DFT results

* bare AlN(10-10), ordered monolayer of the sulfonic acid C8H18O3S (R-SO3H → RSO3* + H*, R = octyl, H* on a surface anion), 3.24 molecules per nm², 1 per cell: rev-vdW-DF2 (remark: not checked against measurements) reaction energy per molecule relative to the uncoated surface and gas-phase molecules (negative = favorable) -5.54 eV, areal reaction energy ΔE/A (uncoated surface and gas as reference, ΔE < 0 favorable) -18.0 eV/nm²
* bare Ir(111) substrate, ordered monolayer of the carboxylic acid C13H10O2 (R-COOH → RCOO* + ½ H2, R = biphenyl-4-yl), coverage 3.93 molecules nm⁻², 2 per surface cell: r²SCAN+rVV10 on rev-vdW-DF2 geometries (remark: not checked against measurements; a thicker slab probably binds a little more strongly) reaction energy per molecule relative to the uncoated surface and gas-phase molecules (negative = favorable) -1.59 eV
* bare Mo(110), ordered monolayer of the carboxylic acid C8H8O2 (R-COOH → RCOO* + ½ H2, R = benzyl), 3.58 molecules per nm², 1 per cell: optB88-vdW on rev-vdW-DF2 geometries (remark: not checked against measurements; a carboxylate has bent over, and binds through its carbon too) reaction energy per molecule relative to the uncoated surface and gas-phase molecules (negative = favorable) -2.87 eV
* bare GaN(10-10) surface, ordered monolayer of the alcohol C18H38O (R-OH → RO* + H*, R = octadecyl, H* on a surface anion), coverage 4.06 molecules nm⁻², 2 per surface cell: rev-vdW-DF2 (remark: not checked against measurements) reaction energy per molecule relative to the uncoated surface and gas-phase molecules (negative = favorable) -3.90 eV, areal reaction energy ΔE/A (uncoated surface and gas as reference, ΔE < 0 favorable) -15.8 eV/nm²
* bare Pd(111) substrate, ordered monolayer of the carboxylic acid C11H5F17O2 (R-COOH → RCOO* + ½ H2, R = 1H,1H,2H,2H-perfluorodecyl), coverage 3.05 molecules nm⁻², 1 per surface cell: optB88-vdW on rev-vdW-DF2 geometries (remark: not checked against measurements; r2SCAN+rVV10's magnetism here may be an artefact) reaction energy per molecule relative to the uncoated surface and gas-phase molecules (negative = favorable) -1.51 eV
* rutile SnO2, clean (110) surface, ordered monolayer of the thiol C11H25NS (R-SH → RS* + H*, R = 11-aminoundecyl, H* on a surface anion), coverage 4.66 molecules nm⁻², 2 per surface cell: optB88-vdW on rev-vdW-DF2 geometries (remark: not checked against measurements; sensitive to the slab's thickness) reaction energy per molecule relative to the uncoated surface and gas-phase molecules (negative = favorable) -2.59 eV
* rutile GeO2, clean (110) surface, ordered monolayer of the amine C4H11N (R-NH2 → RNH2*, R = butyl), coverage 4.2 molecules nm⁻², 3 per surface cell: BEEF-vdW on rev-vdW-DF2 geometries (remark: not checked against measurements; sensitive to the slab's thickness; not every molecule is bonded to the surface) reaction energy per molecule relative to the uncoated surface and gas-phase molecules (negative = favorable) -1.33 eV
* bare Au(111) substrate, ordered monolayer of the amine C6H7N (R-NH2 → RNH2*, R = phenyl), coverage 3.92 molecules nm⁻², 2 per surface cell: BEEF-vdW on rev-vdW-DF2 geometries (remark: not checked against measurements; without the herringbone reconstruction; not every molecule is bonded to the surface) reaction energy per molecule relative to the uncoated surface and gas-phase molecules (negative = favorable) -0.55 eV
* bare (101)-oriented anatase TiO2 substrate, ordered monolayer of the phosphonic acid C6H6F9O3P (R-PO(OH)2 → RPO3H* + H*, R = 1H,1H,2H,2H-perfluorohexyl, H* on a surface anion), coverage 2.58 molecules nm⁻², 1 per surface cell: optB88-vdW on rev-vdW-DF2 geometries (remark: not checked against measurements) reaction energy per molecule relative to the uncoated surface and gas-phase molecules (negative = favorable) -3.06 eV
* bare RuAl(110) surface, ordered monolayer of the alkyne C6H10 (R-C≡CH → RCC* + ½ H2, R = butyl), coverage 5.32 molecules nm⁻², 2 per surface cell: r²SCAN+rVV10 on rev-vdW-DF2 geometries (remark: not checked against measurements; r2SCAN+rVV10's magnetism here may be an artefact) reaction energy per molecule relative to the uncoated surface and gas-phase molecules (negative = favorable) -2.53 eV, WF of the uncoated surface 4.81 eV
* bare Re(0001), ordered monolayer of the carboxylic acid C5H10O2 (R-COOH → RCOO* + ½ H2, R = butyl), 3.81 molecules per nm², 1 per cell: rev-vdW-DF2 (remark: not checked against measurements) reaction energy per molecule relative to the uncoated surface and gas-phase molecules (negative = favorable) -1.73 eV, areal reaction energy ΔE/A (uncoated surface and gas as reference, ΔE < 0 favorable) -6.6 eV/nm², WF of the uncoated surface 5.29 eV
* unpassivated (001) face of β-Mo2N, ordered monolayer of the amine C8H19N (R-NH2 → RNH2*, R = octyl), coverage 5.54 molecules nm⁻², 1 per surface cell: optB88-vdW on rev-vdW-DF2 geometries (remark: not checked against measurements; r2SCAN+rVV10's magnetism here may be an artefact; the uncoated surface has a lower, rebuilt form) reaction energy per molecule relative to the uncoated surface and gas-phase molecules (negative = favorable) -1.92 eV
* bare Ag(111) substrate, ordered monolayer of the sulfonic acid C6H6O3S (R-SO3H → RSO3* + ½ H2, R = phenyl), coverage 4.63 molecules nm⁻², 2 per surface cell: BEEF-vdW on rev-vdW-DF2 geometries (remark: not checked against measurements) reaction energy per molecule relative to the uncoated surface and gas-phase molecules (negative = favorable) -0.83 eV, WF of the uncoated surface 4.65 eV
* bare tetragonal SrTiO3(001), SrO-ended, ordered monolayer of the alcohol C10H5F17O (R-OH → RO* + H*, R = 1H,1H,2H,2H-perfluorodecyl, H* on a surface anion), coverage 3.3 molecules nm⁻², 1 per surface cell: BEEF-vdW on rev-vdW-DF2 geometries (remark: not checked against measurements) reaction energy per molecule relative to the uncoated surface and gas-phase molecules (negative = favorable) -1.95 eV
* bare WC(0001), ending in W, ordered monolayer of the phosphonic acid C10H6F17O3P (R-PO(OH)2 → RPO3H* + ½ H2, R = 1H,1H,2H,2H-perfluorodecyl), coverage 2.73 molecules nm⁻², 1 per surface cell: rev-vdW-DF2 (remark: not checked against measurements) reaction energy per molecule relative to the uncoated surface and gas-phase molecules (negative = favorable) -3.24 eV, areal reaction energy ΔE/A (uncoated surface and gas as reference, ΔE < 0 favorable) -8.8 eV/nm², WF of the uncoated surface 5.11 eV
* bare Cu(110) substrate, ordered monolayer of the phosphonic acid C4H11O3P (R-PO(OH)2 → RPO3H* + ½ H2, R = butyl), coverage 3.19 molecules nm⁻², 2 per surface cell: r²SCAN+rVV10 on rev-vdW-DF2 geometries (remark: not checked against measurements; a thicker slab binds a little more weakly) reaction energy per molecule relative to the uncoated surface and gas-phase molecules (negative = favorable) -2.53 eV
* bare Ta(110) substrate, ordered monolayer of the sulfonic acid C18H38O3S (R-SO3H → RSO3* + ½ H2, R = octadecyl), coverage 4.35 molecules nm⁻², 1 per surface cell: r²SCAN+rVV10 on rev-vdW-DF2 geometries (remark: not checked against measurements) reaction energy per molecule relative to the uncoated surface and gas-phase molecules (negative = favorable) -4.14 eV, WF of the uncoated surface 5.01 eV
* bare NiAl(110) surface, ordered monolayer of the thiol C2H6S (R-SH → RS* + ½ H2, R = ethyl), coverage 4.33 molecules nm⁻², 1 per surface cell: optB88-vdW on rev-vdW-DF2 geometries (remark: not checked against measurements) reaction energy per molecule relative to the uncoated surface and gas-phase molecules (negative = favorable) -1.26 eV
* bare Pt(111) substrate, ordered monolayer of the carboxylic acid C5H10O2 (R-COOH → RCOO* + ½ H2, R = butyl), coverage 4.28 molecules nm⁻², 2 per surface cell: BEEF-vdW on rev-vdW-DF2 geometries (remark: not checked against measurements) reaction energy per molecule relative to the uncoated surface and gas-phase molecules (negative = favorable) -0.21 eV, WF of the uncoated surface 5.92 eV
* bare Ni(111), ordered monolayer of the thiol C18H38S (R-SH → RS* + ½ H2, R = octadecyl), 4.81 molecules per nm², 1 per cell: rev-vdW-DF2 (remark: not checked against measurements) reaction energy per molecule relative to the uncoated surface and gas-phase molecules (negative = favorable) -3.10 eV, areal reaction energy ΔE/A (uncoated surface and gas as reference, ΔE < 0 favorable) -14.9 eV/nm², WF of the uncoated surface 5.38 eV
* bare Al(111), ordered monolayer of the thiol C12H23F3S (R-SH → RS* + ½ H2, R = 12,12,12-trifluorododecyl), 3.63 molecules per nm², 1 per cell: optB88-vdW on rev-vdW-DF2 geometries (remark: not checked against measurements; a thicker slab binds a little more weakly) reaction energy per molecule relative to the uncoated surface and gas-phase molecules (negative = favorable) -2.70 eV
* unpassivated (010) face of β-Ga2O3, ordered monolayer of the sulfonic acid C12H26O3S (R-SO3H → RSO3* + H*, R = dodecyl, H* on a surface anion), coverage 2.91 molecules nm⁻², 2 per surface cell: optB88-vdW on rev-vdW-DF2 geometries (remark: not checked against measurements; the uncoated surface has a lower, rebuilt form) reaction energy per molecule relative to the uncoated surface and gas-phase molecules (negative = favorable) -4.31 eV
* bare Nb(110) substrate, ordered monolayer of the amine C8H19N (R-NH2 → RNH2*, R = octyl), coverage 5.21 molecules nm⁻², 2 per surface cell: r²SCAN+rVV10 on rev-vdW-DF2 geometries (remark: not checked against measurements) reaction energy per molecule relative to the uncoated surface and gas-phase molecules (negative = favorable) -1.50 eV, WF of the uncoated surface 4.67 eV
* bare TiN(100) surface, ordered monolayer of the carboxylic acid C12H25NO2 (R-COOH → RCOO* + ½ H2, R = 11-aminoundecyl), coverage 3.74 molecules nm⁻², 1 per surface cell: r²SCAN+rVV10 on rev-vdW-DF2 geometries (remark: not checked against measurements) reaction energy per molecule relative to the uncoated surface and gas-phase molecules (negative = favorable) -3.51 eV, WF of the uncoated surface 2.80 eV